DFT results

Compound, Symmetry, Case, Theory, Formation energy [eV per atom]
Zr₈Al₃₂C₃₂O, No. 156, no spin, DFT-r2SCAN, -0.38